Simulation summary

r²SCAN+rVV10 predicts that PtNaCsBr$_6$ (space group No. 149) has a mean Bader basin volume V$_{Bader}$ of Cs of 39.6 Å3, a mean Bader basin volume V$_{Bader}$ of Na of 9.3 Å3, a mean Bader basin volume V$_{Bader}$ of Pt of 16.1 Å3 and a mean Bader basin volume V$_{Bader}$ of Br of 38.7 Å3.
r²SCAN+rVV10 predicts that Cs2PbS2 (space group P21/c) has a mean Bader basin volume V$_{Bader}$ of Cs of 39.5 Å3, a mean Bader basin volume V$_{Bader}$ of Pb of 32.2 Å3 and a mean Bader basin volume V$_{Bader}$ of S of 37.9 Å3.
DFT (r2SCAN) gives Zn2InGaO5 (space group Cm) a mean Bader basin volume V$_{Bader}$ of Zn of 10.1 Å3, a mean Bader basin volume V$_{Bader}$ of In of 11.8 Å3, a mean Bader basin volume V$_{Bader}$ of Ga of 8.4 Å3 and a mean Bader basin volume V$_{Bader}$ of O of 13.1 Å3.
DFT (r2SCAN) predicts that AuRh$_2$Cr (space group No. 123) has a mean Bader basin volume V$_{Bader}$ of Cr of 9.8 Å3, a mean Bader basin volume V$_{Bader}$ of Rh of 15.7 Å3 and a mean Bader basin volume V$_{Bader}$ of Au of 16.9 Å3.
DFT (r2SCAN) gives Ru$_2$La$_2$Ge (space group No. 15) a mean Bader basin volume V$_{Bader}$ of La of 22.0 Å3, a mean Bader basin volume V$_{Bader}$ of Ru of 22.1 Å3 and a mean Bader basin volume V$_{Bader}$ of Ge of 21.1 Å3.
DFT (r2SCAN) gives PdCa$_4$ (space group No. 72) a mean Bader basin volume V$_{Bader}$ of Ca of 28.0 Å3 and a mean Bader basin volume V$_{Bader}$ of Pd of 57.0 Å3.
r²SCAN+U gives CsV$_3$O$_{19}$P$_5$ (space group No. 8) a mean Bader basin volume V$_{Bader}$ of Cs of 37.2 Å3, a mean Bader basin volume V$_{Bader}$ of V of 6.8 Å3, a mean Bader basin volume V$_{Bader}$ of P of 2.8 Å3 and a mean Bader basin volume V$_{Bader}$ of O of 15.7 Å3.
DFT (r2SCAN) gives RhAcK$_2$O$_5$ (space group No. 71) a mean Bader basin volume V$_{Bader}$ of K of 18.8 Å3, a mean Bader basin volume V$_{Bader}$ of Rh of 9.8 Å3, a mean Bader basin volume V$_{Bader}$ of Ac of 22.0 Å3 and a mean Bader basin volume V$_{Bader}$ of O of 13.7 Å3.